Calculated properties

* K₂SiAs₂ in Ibam, #72, n-type conduction: r2SCAN + SOC S (900 K, doping 1e+18 cm⁻³) -702 μV/K, S (900 K, doping 1e+19 cm⁻³) -509 μV/K, S (900 K, doping 1e+20 cm⁻³) -314 μV/K, S (900 K, doping 1e+21 cm⁻³) -145 μV/K
* Mg₂ZnN₂ in C2/m, #12, n-type conduction: r2SCAN + SOC (remark: The undoped crystal's own electrons and holes change the coefficient by 10 μV/K or more up to 10¹⁸ per cm³ at 900 K, and the second set's often at heavier doping and lower temperature too. Those values hang on the gap, and on giving electrons and holes the same relaxation time. r2SCAN usually makes a gap too narrow. HSE06 gives these bands a gap of 1.71 eV) S (900 K, doping 1e+18 cm⁻³) -440 μV/K, S (900 K, doping 1e+19 cm⁻³) -259 μV/K, S (900 K, doping 1e+20 cm⁻³) -102 μV/K
* GaVO₄ in I-4, #82, hole carriers: HSE06 + SOC (remark: The holes are so heavy that they may hop rather than move in bands, which the calculation assumes) S (900 K, doping 1e+18 cm⁻³) 904 μV/K, S (900 K, doping 1e+19 cm⁻³) 706 μV/K, S (900 K, doping 1e+20 cm⁻³) 507 μV/K, S (900 K, doping 1e+21 cm⁻³) 307 μV/K
* pyrochlore Bi₂Pt₂O₇, n-type conduction: HSE06 + SOC S (900 K, doping 1e+18 cm⁻³) -843 μV/K, S (900 K, doping 1e+19 cm⁻³) -644 μV/K, S (900 K, doping 1e+20 cm⁻³) -446 μV/K, S (900 K, doping 1e+21 cm⁻³) -247 μV/K
* ThOSe in P4/nmm, holes: HSE06 + SOC S (900 K, doping 1e+18 cm⁻³) 574 μV/K, S (900 K, doping 1e+19 cm⁻³) 379 μV/K, S (900 K, doping 1e+20 cm⁻³) 206 μV/K, S (900 K, doping 1e+21 cm⁻³) 78 μV/K
* Na₅Zr₂F₁₃ in C2/m, #12, hole carriers: HSE06 + SOC (remark: The holes are so heavy that they may hop rather than move in bands, which the calculation assumes) S (900 K, doping 1e+18 cm⁻³) 854 μV/K, S (900 K, doping 1e+19 cm⁻³) 656 μV/K, S (900 K, doping 1e+20 cm⁻³) 458 μV/K, S (900 K, doping 1e+21 cm⁻³) 258 μV/K
* ordered Ba₁.₅Sr₀.₅YSbO₆ in R3, #146, hole carriers: r2SCAN + SOC S (900 K, doping 1e+18 cm⁻³) 842 μV/K, S (900 K, doping 1e+19 cm⁻³) 644 μV/K, S (900 K, doping 1e+20 cm⁻³) 446 μV/K, S (900 K, doping 1e+21 cm⁻³) 248 μV/K
* AgNb₃O₈ in Ibam, #72, hole carriers: HSE06 + SOC S (900 K, doping 1e+18 cm⁻³) 820 μV/K, S (900 K, doping 1e+19 cm⁻³) 622 μV/K, S (900 K, doping 1e+20 cm⁻³) 423 μV/K, S (900 K, doping 1e+21 cm⁻³) 223 μV/K
* Zn₃Ti₂O₇ in Cmc2₁, #36, n-type conduction: r2SCAN + SOC S (900 K, doping 1e+18 cm⁻³) -856 μV/K, S (900 K, doping 1e+19 cm⁻³) -658 μV/K, S (900 K, doping 1e+20 cm⁻³) -460 μV/K, S (900 K, doping 1e+21 cm⁻³) -264 μV/K
* CoAuS₂ in P6₃/mmc, #194, hole carriers: HSE06 + SOC S (900 K, doping 1e+18 cm⁻³) 580 μV/K, S (900 K, doping 1e+19 cm⁻³) 410 μV/K, S (900 K, doping 1e+20 cm⁻³) 224 μV/K, S (900 K, doping 1e+21 cm⁻³) 92 μV/K
* LaIrGe₃ in I4mm, #107, hole carriers: r2SCAN + SOC (remark: The undoped crystal's own electrons and holes change the coefficient by 10 μV/K or more up to 10²¹ per cm³ at 300 K, up to 10²¹ at 600 K and up to 10²¹ at 900 K, and the second set's often at heavier doping and lower temperature too. Those values hang on the overlap, and on giving electrons and holes the same relaxation time. HSE06 gives these bands no gap) S (900 K, doping 1e+18 cm⁻³) 4 μV/K, S (900 K, doping 1e+19 cm⁻³) 4 μV/K, S (900 K, doping 1e+20 cm⁻³) 5 μV/K, S (900 K, doping 1e+21 cm⁻³) 5 μV/K
* SrSnTe₂ in P4/mmm, #123, n-type conduction: HSE06 + SOC S (900 K, doping 1e+18 cm⁻³) -230 μV/K, S (900 K, doping 1e+19 cm⁻³) -322 μV/K, S (900 K, doping 1e+20 cm⁻³) -194 μV/K